First-principles data

## intermetallic V6Cu3Ag (Amm2, No. 38)
N12 results
energy of formation: 0.13 eV/atom